Ag9Al5Si (space group R3)
functional: BEEF-vdW
mean density of states in a window of roughly ±0.4 eV centred on E_F: 0.228 states/eV per atom